DFT results

As$_{2}$Se$_{3}$ in the amorphous state, reaction As-Se + H2 → As-H + H-Se of one molecule with one As-Se bond, at one 2.46 Å bond picked as typical, with the attacked As bonded to 3 Se, and the leaving Se to 1 Se and 1 As at an angle of 108° to the bond, before the molecule comes / r2SCAN+rVV10 (remark: a learned potential made the glass) / QTAIM charge of the attacked As center 0.55 e / net atomic charge of the leaving Se from Bader analysis -0.17 e